Calculated properties

hydroxylated wurtzite ZnO(0001) (5.6 bridging OH/nm²), surface Zn atom (bonded to 3 O, and to Zn of the adsorbate; 1.4 Å below the adsorbate-free surface's top heavy atom) beside intact adsorbed ZnEt2, coverage 0.92 per nm² by PBEsol ΔSCF on r2SCAN+rVV10 geometries (remark: its lab check passed, but had no case like this; the slab has an unscreened polarization field; the slab's own field lowers the top's lines by roughly 0.2 eV against the substrate's; its calibration, in a metal, may not carry over; at best metastable, as a reacted form is lower; a bond of the surface opens) -> Zn 2p3/2 core ionization energy (relative to the vacuum level of the surface with no adsorbate, calibrated using one experimental peak) 1024.58 eV